Computed values

DFT-r2SCAN run on La2AuGe, (110) film, about 10 Å thick (on the ordered crystal's own axes), with Ce for the outermost La finished: density of states within about 0.2 eV of the Fermi level = 0.771 states/eV per atom, spin polarisation near the Fermi level = 51.98 %, largest spin moment on one atom = 1.244 μB
DFT-r2SCAN run on (110)-oriented Sc2NiGa surface (space group P4/mmm), 4.5 Å film finished: density of states within about 0.2 eV of the Fermi level = 1.205 states/eV per atom
DFT-r2SCAN run on (110)-oriented ScZr3Cu4 surface (space group P4/mmm), 11.3 Å film finished: density of states within about 0.2 eV of the Fermi level = 1.135 states/eV per atom
DFT-PBEsol run on (0001)-oriented Y2Pd6B surface (space group R-3m), 9.3 Å film finished: density of states within about 0.2 eV of the Fermi level = 0.394 states/eV per atom
DFT-HSE06 run on BaIr4In6 (space group I-42m), (100) surface, 10.5 Å film finished: density of states within about 0.2 eV of the Fermi level = 0.458 states/eV per atom
DFT-HSE06 run on (10-10)-oriented Pt2NiAl4 surface (space group R-3m), 4.8 Å film finished: density of states within about 0.2 eV of the Fermi level = 0.315 states/eV per atom
vdW-DF-cx run on (100)-oriented Y2HfRh2 surface (space group P4/mbm), 6.9 Å film finished: density of states within about 0.2 eV of the Fermi level = 1.083 states/eV per atom
vdW-DF2 run on Cu8P (space group I4/mmm), (100) surface, 15.1 Å film finished: density of states within about 0.2 eV of the Fermi level = 0.326 states/eV per atom